[BEEF-vdW] L12 Cu3Au: elastic stiffness c33 = 152 GPa, elastic stiffness c44 = 58.8 GPa, elastic stiffness c66 = 58.8 GPa; vs lab value: C44 = 66.3 GPa (fcc, single crystal, ordered)